wurtzite ZnO co-doped with Li (16.7% of cation sites) and Sc (16.7% of cation sites), 0 GPa, one Zn32Li8Sc8O48 quasirandom supercell, spatially uniform +P to −P switching through P6_3/mmc | HSE06 on r²SCAN+rVV10 geometries (remark: not checked against measurements) | switching barrier 33.1 meV per formula unit
the aqueous cleavage of the Si-Si bond of SiF3-SiH3 (a cluster model of silicon) by F⁻ with NH4⁺, 3 further explicit waters, etchant at 1 mol/L, its parts already together, associative path | LC-ωPBE-D3(BJ)/SMD//B3LYP-D4 (remark: this method missed its lab check; in ωB97M-V/SMD it lies below a neighboring minimum, so is no barrier from that side) | Gibbs energy of the fourth transition state relative to the separated reactants (2 H transfers, 25 °C) 52.4 kJ/mol
clean W(110), reaction CCTBA → CO* + C11H10Co2O5* (dissociative adsorption), periodic surface cell, 1.13 nm² | r²SCAN+rVV10 (remark: the saddle may be that of another motion) | Bader charge of the reacting Co atom at the transition state 0.39 e | Bader charge of the reacting C atom at the transition state 0.03 e
splitting of SiI2N(CH3)2* into N(CH3)2* + SiI2* on the mixed silicon/titanium-terminated Ti5Si3(0001) surface | harmonic transition-state theory on optB88-vdW//rev-vdW-DF2 (remark: the same calculation in rev-vdW-DF2 missed its lab check on barriers; the program warned about an electronic state) | log10 of the forward rate constant in s⁻¹ (200 °C) 1.2 | log10 of the forward rate constant in s⁻¹ (300 °C) 3.5 | log10 of the forward rate constant in s⁻¹ (400 °C) 5.0 | log10 of the backward rate constant in s⁻¹ (300 °C, per site at unit coverages) 1.4
antipolar o-ZrO2 (Pbca) with 6.25% of cation sites occupied by La and 6.25% by V, fully relaxed, single Zr28La2V2O64 SQS | PBEsol (remark: not checked against measurements) | shortest edge of the pseudocubic cell 5.048 Å | middle edge of the pseudocubic cell 5.098 Å | longest edge of the pseudocubic cell 5.263 Å
vacant O site near the interface of orthorhombic-phase HfO2(100) on amorphous SiO2, z = 5.9 Å into a-SiO2 (z = 0 at interface 2), bonding neighbors: 2 Si | TASK (remark: one site in one model; the same calculation in HSE06 missed its lab check) | effective correlation energy U (charge +1) -1.32 eV
exchange reaction HfH3Cl(g) + AlH3(g) → HfH4(g) + AlH2Cl(g) | ωB97M-V//ωB97X-D3(BJ) (remark: not checked against measurements) | reaction enthalpy at 298 K 59.3 kJ/mol | Gibbs energy of reaction at 100 °C and 1 bar 59.9 kJ/mol | Gibbs energy of reaction at 200 °C and 1 bar 60.1 kJ/mol | Gibbs energy of reaction at 300 °C and 1 bar 60.2 kJ/mol | Gibbs energy of reaction at 400 °C and 1 bar 60.4 kJ/mol
anatase TiO2 [I41/amd], interstitial Au, in the lowest form on its migration path | PBEsol (remark: not checked against measurements) | relaxation volume (charge +3, Fermi level at the valence band top) 14.9 Å³ | relaxation volume (charge +3, Fermi level at the conduction band bottom) 11.3 Å³
amorphous Si28B24N54C8H10 cell representing SiBCN with 8 at.% H, reaction Si-C + CH3OH → Si-OCH3 + H-C of one molecule with one Si-C bond, for one representative 1.9 Å Si–C bond, attacked Si coordinated by 3 N and 1 C, leaving C by 2 B and 2 Si, at 99°, 107° and 119° to the breaking bond | transition-state theory on r²SCAN+rVV10 (remark: not checked against measurements; the glass is a bond-switching model; other bonds change too; this glass's gap and easiest reactions may be those of defects; may be several orders of magnitude too high; the highest of 2 saddles; no tunnelling or back reaction) | log10 of the rate per bond in s⁻¹ (in equilibrium with the gas at 1 bar, 25 °C) -108.9
reaction IrCp(CO)2* → Ir(cyclo[CCHCHCHCH])(CO)2* + H* on Ir(211) precovered with 5.5 H per nm², cell cross-section 1.82 nm^2 | optB88-vdW//rev-vdW-DF2 (remark: the same calculation in rev-vdW-DF2 missed its lab check on clean surfaces' barriers; an adsorbate's ring lies on the surface, and has nearly left its metal) | activation barrier from the adsorbed reactant 0.72 eV
Ge(100)-(2×1), with one I on each dimer atom, etch step (*Ge)2(*GeI)GeI + F2(g) → (*Ge)2GeIF + *GeIF (F2 breaking the Ge-Ge dimer bond), 1.28 nm² cell | r²SCAN+rVV10 (remark: not checked against measurements) | reaction energy (from the separated reactants to the product) -5.22 eV | reaction energy (from the separated reactants to the product, at the best site found) -5.30 eV
O_i point defect near the interface of a-Al2O3 on a-In3GaZn2O8, depth 2.8 Å in a-In3GaZn2O8 from interface 1, coordination: 1 In + 1 O + 1 Zn (q = +2), 1 Al + 2 In + 1 Zn (q = -2) | HSE06 (remark: one site in one model; not converged with the cell's size; its depth differs with its charge; this method missed its lab check) | effective correlation energy U (charge 0) 1.13 eV | effective correlation energy U (charge -1) -1.74 eV
wet-etch step in which H3PO4 in water breaks the Ga-N bond of the GaN cluster model Ga(NH2)2(NH3)-NHGa(NH2)2(NH3), explicit solvation by 3 further H2O, 1 mol dm⁻³ etchant, mechanism in which the metal first coordinates the new ligand | ωB97M-V/C-PCM//B3LYP-D4 (remark: this method missed its lab check; includes the metal's uptake of water; the metal may hold too few waters; forms with a further bridge, which can be much lower, were left out) | Gibbs energy of the reactant complex relative to the separated reactants (25 °C) -211.2 kJ/mol | Gibbs energy of the first transition state relative to the separated reactants (Ga-O forms, 25 °C) -195.1 kJ/mol | Gibbs energy of the intermediate relative to the separated reactants (with the bond whole and a new group other than water on the metal, 25 °C) -237.3 kJ/mol | Gibbs energy of the second transition state relative to the separated reactants (Ga-N breaks, 25 °C) -198.6 kJ/mol | Gibbs energy of the product complex relative to the separated reactants (25 °C) -232.6 kJ/mol
amorphous gallium-zinc oxide (5:1 Ga:Zn), O atom (bonded to 2 Ga and 1 Zn; 2.35 Å from the defect) at interstitial H (charge -1; as H on metal; nearest metals Ga at 1.6 Å, Ga at 2.6 Å, Ga at 2.7 Å, Ga at 2.8 Å and Zn at 2.9 Å) | LAK on r²SCAN geometries (remark: such values missed their lab check; a learned potential made the glass; usually not the lowest form at this charge) | quadrupole coupling C_Q of ¹⁷O 4.75 MHz
inward hydrogen diffusion at PtSi(011) (Si-terminated), axis convention b < a < c, the least-bound H of an adlayer with θ(H) = 10.1 nm⁻² (8 per cell), other H atoms remaining on the surface, hop from the preferred site 0–2.37 Å deep to the preferred site 2.37–4.73 Å deep | r²SCAN+rVV10 on rescaled rev-vdW-DF2 geometries (remark: not checked against measurements) | overall barrier (without zero-point energy) 0.44 eV
substitutional C on an O site with added H near the amorphous SiO2/amorphous InGaZnO4 interface, 6.4 Å into the a-InGaZnO4 from interface 2 | r2SCAN (remark: one site in one model; includes a wider rearrangement of the stack; an unsure charge correction; its depth differs with its charge; not checked against measurements) | passivation reaction energy (negative if exothermic) exchanging atoms with H2 molecules (Fermi level at mid-gap of amorphous InGaZnO4) -1.31 eV